Simulation summary

InGaZnO4 (R3m), Nb substituting for Ga, 1 in 4 by PBEsol (remark: doubtful) => total spin moment per cell 0.306 μB, largest atomic spin magnetic moment 0.165 μB
Nb3V2N5 (P-6m2), Va(V)⁰, 40-atom cell by HSEsol (remark: doubtful) => total spin moment per cell 1.25 μB, largest atomic spin magnetic moment 0.966 μB
CaPtF6 (R-3), Lu substituting for Ca, 1 in 4 by PBEsol => total spin moment per cell 1 μB, largest atomic spin magnetic moment 0.196 μB
Ba2ZnO3 (C2/c), Y substituting for Ba (site 1 of 2), 1 in 8 by r²SCAN => total spin moment per cell 0.938 μB, largest atomic spin magnetic moment 0.057 μB
zinc-blende BeSe (F-43m), Co(Be), 1 in 16 by PBEsol => total spin moment per cell 3.001 μB, largest atomic spin magnetic moment 2.121 μB
Ba2ScTaO6 (P4/mmm), Sc(Ta)⁰, 40-atom cell by PBEsol (remark: doubtful: the moment doesn't fit the electron count, so bands are partly filled on this k-mesh) => total spin moment per cell 1.577 μB, largest atomic spin magnetic moment 0.136 μB
scheelite ZrGeO4, Co(Zr), 25% Co by PBEsol+SOC => total spin moment per cell 4.994 μB, largest atomic spin magnetic moment 3.027 μB, max. abs. orbital moment on a single atom 0.069 μB
MgCrF6 (R-3), In(Cr), 1 in 4 by SCAN+rVV10 => total spin moment per cell 5.002 μB, largest atomic spin magnetic moment 1.668 μB
wolframite InTaO4, Zn(Ta), 1 in 4 by optB88-vdW => total spin moment per cell 3 μB, largest atomic spin magnetic moment 0.757 μB
LaScBi2O6 (R3), P(O) (site 2 of 2), 1 in 24 by r²SCAN => total spin moment per cell 1 μB, largest atomic spin magnetic moment 0.370 μB
ordered AlTe0.5Se0.5 (P3m1), Zn(Al) (site 2 of 4), 1 in 16 by PBEsol+D3(BJ) (remark: doubtful: the moment doesn't fit the electron count, so bands are partly filled on this k-mesh) => total spin moment per cell 0.529 μB, largest atomic spin magnetic moment 0.020 μB
Al4N3P (Cmc21), C substituting for N (site 1 of 2), 1 in 18 by PBEsol => total spin moment per cell 0.999 μB, largest atomic spin magnetic moment 0.276 μB